At the r2SCAN+rVV10 level, W2Se3S [Cm] (+1.5% biaxial strain in the (100) plane) shows a hole mass (harmonic mean over directions) of 0.735 m_e, an energy relative to the unstrained cell of 6.845 meV/atom and a mean in-plane stress, positive in tension of 3.614 GPa. According to PBE, ordered Si0.5Ge0.5 [Imm2, orthorhombic] has a lattice constant a of 3.962 Å, a lattice constant b of 3.966 Å, a lattice constant c of 16.76 Å, a density of 3.811 g/cm³ and a mean distance to the nearest neighbour of 2.410 Å. According to LDA, a nanosheet of Ge2P2Te (+2.4% biaxial strain in its plane) has a density of states within about 0.2 eV of the Fermi level of 0.389 states/eV per atom, an energy relative to the unstrained cell of 13.26 meV/atom and a mean in-plane stress, positive in tension of 3.667 N/m. At the LDA level, InCu2ScO4 [P-3m1, trigonal] (+3% biaxial strain in the (0001) plane) shows an energy relative to the unstrained cell of 14.79 meV/atom and a mean in-plane stress, positive in tension of 5.966 GPa. At the PBEsol level, hexagonal close-packed Re (remark: without LO-TO splitting) shows a highest zone-center phonon of 116 cm⁻¹. At the r²SCAN level, ZrSi2O6 [C222, orthorhombic] (+2.4% biaxial strain in the (001) plane) shows an electron effective mass of 0.64 electron masses. At the PBEsol level, HfCdSi2O7 [C2, monoclinic] (-2.4% biaxial strain in the (100) plane) shows a hole mass (harmonic mean over directions) of 1.820 m_e and a mean in-plane stress, positive in tension of -5.073 GPa. At the LDA level, 1T-WS2 (remark: doubtful: it includes the strain energy of another functional's geometry) shows an energy relative to the R3m structure of 298.6 meV/atom. According to LDA, WMo3 [P2/m] has a density of states within about 0.2 eV of the Fermi level of 0.581 states/eV per atom and a mean Fermi velocity of 7.086 10⁵ m/s. At the MACE-MPA-0 (machine-learned potential) level, SnWS3Se [P3m1, trigonal] (remark: doubtful: it includes the strain energy of another functional's geometry) shows a formation energy of -0.3 eV per atom. At the r²SCAN level, Tl3AsSe3 [R3m, rhombohedral] shows a lowest optical phonon at the zone centre (negative if imaginary) of 18.97 cm⁻¹. At the PET-OMat-S (machine-learned potential) level, chalcopyrite InLiTe2 shows a shear modulus (Hill average) of 8.84 GPa, a Young's modulus (Hill average) of 23.47 GPa, an elastic constant C11 of 28.37 GPa, an elastic constant C12 of 17.74 GPa, an elastic constant C13 of 19.88 GPa and an elastic constant C33 of 33.96 GPa.